barium squarate [P4/mcc, #124] / r2SCAN / calculated least direct gap 2.73 eV
HoNiB4 [Pbam] / r2SCAN / volume 9.5 Å³ per atom
KLi<sub>2</sub>S<sub>4</sub>Sb [I-42m, #121] / r2SCAN / volume 24.0 Å³ per atom
PNCl2 [Ibca] / r2SCAN+D4 / magnetic moment 0.00 μB per atom